According to rVV10, ZrPtSSe3 (Pm) has a minimum optical phonon frequency ω_min at the Γ point (imaginary modes negative) of 74.93 cm-1.

According to r2SCAN, AlGa2B6 (R-3m) has a mass density of 4.712 g/cm³, a mean nearest-neighbor separation of 1.973 Å, an a-axis length of 5.261 Å, a lattice constant c of 10.20 Å, a mean interatomic distance between aluminum and its 12 nearest neighbouring atoms of 2.441 Å and a mean interatomic distance between gallium and its 12 nearest neighbouring atoms of 2.444 Å.